DFT results

compound, space group, system, functional, remark, result, experiment
otherwise H-terminated Si(001)-(2×1), -, "reaction Ga(CH3)3(g) → Ga(CH3)2* + CH3* (dissociative adsorption) at the two atoms of one dimer (bare Si and bare Si), 2.36 nm² supercell", HSE06-D3(BJ)//r²SCAN+rVV10 with a ωB97M-V cluster correction, not checked against measurements, "reaction energy ΔE, separated reactants → product -3.00 eV", -
4H-SiC, "P63mc, hexagonal", 4H structure, PBEsol, -, unit-cell parameter a 3.079 angstrom; lattice parameter c 10.080 angstrom, "a = 3.073, c = 10.115 Å (4H)"
the aqueous cleavage of the Ge-O bond of Ge(OH)F2-OGe(OH)3 (a cluster model of GeO2) by HF2⁻, -, "3 further explicit waters, etchant at 1 mol/L, associative path", r²SCAN-D4/SMD//B3LYP-D4, this method missed its lab check; the change with temperature is unreliable, log10 of the Eyring rate constant per bond (s⁻¹) at 80 °C and 1 M etchant 6.8, -
6-atom Pt cluster on the Ag(111) surface, -, "most stable cluster geometry obtained, surface reaction not included", PBEsol, the same calculation in r2SCAN+rVV10 missed its lab check; rests on an intact structure that is metastable against reacting with the surface, reaction energy for dissociation into adsorbed fragments of 4 and 2 atoms 2.51 eV, -
the gas-phase reaction Mo(CO)5(N2) → Mo(CO)5 + N2, -, -, a collision-limit estimate on ωB97M-V//PBE0-D3(BJ), not checked against measurements, upper-limit estimate of log10(k∞ / s⁻¹) at T = 200 °C 9.1; upper-limit estimate of log10(k∞ / s⁻¹) at T = 300 °C 10.6; upper-limit estimate of log10(k∞ / s⁻¹) at T = 400 °C 11.6, -
cubic Al2Pt, "Fm-3m, cubic", oxygen displaced off-center from the platinum lattice site, LAK + defect scattering theory, not checked against measurements, dilute-limit defect resistivity per at.% 13.8 μΩ cm per at.%, -
OH-terminated m-ZrO2(-111) (4.5 bridging OH nm⁻²), -, "Cl atom (in Cl3Hf; bonded to Hf, and to Zr of the surface) of the adsorbed product of the step O-H* + HfCl4 → O-HfCl3* + HCl, surface coverage 0.75 nm⁻²", PBEsol ΔSCF on r²SCAN+rVV10 geometries, "its lab check passed, but had no case like this; the product may have lower forms", binding energy Eb of the chlorine 2p3/2 level with respect to the vacuum level of the surface without adsorbates (calibrated to one measured line) 203.01 eV, -
hexafluoroacetylacetone (enol) adsorbed on bare β-Ga2O3(010), -, "coverage 0.73 per nm², reacted: split into C5HO2F6 (on Ga and O) and H (on O), 1 O-H bond opened", rev-vdW-DF2//r²SCAN+rVV10, "not checked against measurements; the surface is metastable, as it has a lower form; other products may be lower", reactive adsorption energy E_ads vs. gas-phase adsorbate (more negative = stronger binding) -2.57 eV, -